Crystal & Symmetry & System & measured & Functional & Remark & Result \\
\hline
nickel hafnium titanium oxide (Ni₂HfTiO₆) & R3 & Au_Ni defect (site 1 of 2), 1 of 8 replaced & - & r2SCAN & - & net spin moment of the cell 15 μB; largest spin moment on one atom 1.687 μB \\
AlBN₂ & Pmc2₁ & - & - & PET-OMAD-S+D3(BJ) (machine-learned potential) & - & volume 7.9 Å³ per atom \\
calcium beryllium germanide (CaBe₂Ge₂) & P4/nmm & Zr_Ca defect, 1 of 8 replaced & - & PBE & - & substitution energy 0.97 eV \\
CoNi2Si6 & I4/mmm & (100) surface, 3.8 Å film & - & PBE & - & work function 4.50 eV \\
NbWTe4 & P-6m2 & neutral Cu interstitial, 24-atom cell & - & rev-vdW-DF2 & doubtful & density of states within about 0.4 eV of the Fermi level 0.372 states/eV per atom \\
wurtzite CuCl & P63mc & - & CuCl (F-43m): band gap 3.3 eV (at the zone centre) & HSE06 & - & calculated band gap 2.47 eV \\
In3NAs2 & Imm2 & (100) surface, 8.0 Å film & - & WC & - & electron affinity 4.26 eV \\
calcium zinc cadmium oxide (Ca₂ZnCdO₄) & P4̄2m & - & - & vdW-DF2 & doubtful: the cell and its end members may not have kept one structure & energy of mixing from ZnCd3O4 and Ca3ZnO4 in the P-43m structure -24.47 meV/atom \\
lithium aluminum gallium carbide (Li₄AlGa₃C₄) & P4̄3m & - & - & PBEsol & - & density 4.341 g/cm³; mean distance from Al to its 4 nearest neighbours 2.102 Å \\
InSbSeTe₂ & R3m & 2D sheet, 2-layer & - & r2SCAN+D3(BJ) & doubtful & work function 5.62 eV \\
PdNiGeSi(100) slab & Pmn2₁ & 8.4 Å slab & - & PBE & - & density of states within about 0.2 eV of the Fermi level 0.458 states/eV per atom \\
TaMnGe4 & C2/m & (100) surface, 4.1 Å film & - & PBEsol & - & density of states within about 0.2 eV of the Fermi level 0.799 states/eV per atom; spin polarisation near the Fermi level -5.43 %; largest spin moment on one atom 2.546 μB \\
TiSSe & P6̄m2 & - & - & PBE+D3(BJ) & - & lattice constant a 3.376 Å; lattice constant c 11.94 Å \\
Au-In compound AuIn₂ & P4/nmm & Va_In[0] defect (next to 5 Au and 8 In), 24-atom simulation cell, In-rich chemical potentials & - & r2SCAN+rVV10 & doubtful: it includes the strain energy of another functional's geometry & formation energy 0.87 eV \\
CsNiCl3-type cesium cadmium tribromide(101̄0) slab & - & 19.8 Å slab & - & revTPSS & - & electron affinity 2.52 eV \\
tantalum titanium carbide (Ta₂TiC₃) & I4/mmm & - & - & LDA & doubtful: it includes the strain energy of another functional's geometry & formation energy -0.80 eV per atom \\